PET-OMat-S (machine-learned potential) run on monoclinic HfZrTiN3 (hafnium zirconium titanium nitride) (space group No. 12), biaxially strained by -0.5% in the (001) plane finished: ΔE vs. the undeformed cell = 0.833 meV per atom, half-trace of the in-plane stress tensor (compression negative) = -2.339 GPa
MACE-MPA-0 (machine-learned potential) run on orthorhombic Nb6AsP5 (space group No. 44), +2.4% axial strain along [010] at fixed cross-section finished: ΔE vs. the undeformed cell = 9.237 meV per atom, axial stress under uniaxial loading (tensile positive) = 7.440 GPa
PBEsol run on tetragonal Ca3BN3 (space group No. 123), +1.5% [100] uniaxial strain finished: ΔE vs. the undeformed cell = 1.449 meV per atom, axial stress under uniaxial loading (tensile positive) = 2.265 GPa
GFN1-xTB (tight binding) run on rhombohedral ordered Si0.5Ge0.5 (space group No. 160), biaxially strained by +0.5% in the (11-20) plane finished: ΔE vs. the undeformed cell = 0.536 meV per atom, half-trace of the in-plane stress tensor (compression negative) = 0.737 GPa
PBEsol run on trigonal Sn5SiGe6 (space group No. 156), biaxially strained by -3% in the (11-20) plane (remark: doubtful) finished: ΔE vs. the undeformed cell = 18.15 meV per atom
MACE-MPA-0+D3(BJ) (machine-learned potential) run on orthorhombic ordered Hf0.25Ti0.75O2 (space group No. 71), +2% axial strain along [010] at fixed cross-section finished: ΔE vs. the undeformed cell = 5.616 meV per atom, axial stress under uniaxial loading (tensile positive) = 7.927 GPa
MACE-MPA-0 (machine-learned potential) run on TiNbVN3 (space group Imm2), +4.5% biaxial strain in the (100) plane, other dimensions held finished: ΔE vs. the undeformed cell = 61.38 meV per atom, half-trace of the in-plane stress tensor (compression negative) = 20.03 GPa
r2SCAN+D3(BJ)-ATM run on KNbO3 (space group P4mm), -2.25% uniaxial strain along [110], other dimensions held finished: ΔE vs. the undeformed cell = 7.151 meV per atom, axial stress under uniaxial loading (tensile positive) = -8.051 GPa
PBEsol run on YLu2ScO6 (space group R3), +1% biaxial strain in the (11-20) plane, other dimensions held finished: ΔE vs. the undeformed cell = 2.197 meV per atom, half-trace of the in-plane stress tensor (compression negative) = 2.855 GPa
MACE-MPA-0 (machine-learned potential) run on orthorhombic HfTi2NbSi4 (hafnium titanium niobium silicide) (space group No. 47), +2.4% biaxial (001) strain at constant perpendicular cell length finished: ΔE vs. the undeformed cell = 12.91 meV per atom, half-trace of the in-plane stress tensor (compression negative) = 5.332 GPa
PET-MAD-S 1.6 (machine-learned potential) run on rock salt cesium fluoride, biaxially strained by +1.5% in the (001) plane finished: ΔE vs. the undeformed cell = 2.022 meV per atom, half-trace of the in-plane stress tensor (compression negative) = 0.753 GPa
PET-OMAD-S (machine-learned potential) run on CuPt-ordered In0.5Ga0.5As (space group No. 160), biaxially strained by -1% in the (0001) plane finished: ΔE vs. the undeformed cell = 2.018 meV per atom, half-trace of the in-plane stress tensor (compression negative) = -1.250 GPa
PET-OMAD-S+D3(BJ) (machine-learned potential) run on cubic MgTe (magnesium telluride) (space group No. 225), +1.5% biaxial (001) strain at constant perpendicular cell length finished: ΔE vs. the undeformed cell = 4.298 meV per atom, half-trace of the in-plane stress tensor (compression negative) = 1.786 GPa
PBE+D3(BJ) run on Al2NP (space group R3m), -2% biaxial strain in the (0001) plane finished: ΔE vs. the undeformed cell = 7.478 meV per atom, half-trace of the in-plane stress tensor (compression negative) = -4.204 GPa
AM05 run on orthorhombic SnPbO3 (tin lead oxide) (space group No. 38), biaxially strained by -1.2% in the (001) plane finished: ΔE vs. the undeformed cell = 3.274 meV per atom, half-trace of the in-plane stress tensor (compression negative) = -3.113 GPa
PBE run on triclinic ordered In1.25Ga0.75O3 (space group No. 1), biaxially strained by +2% in the (001) plane finished: ΔE vs. the undeformed cell = 6.064 meV per atom, half-trace of the in-plane stress tensor (compression negative) = 4.324 GPa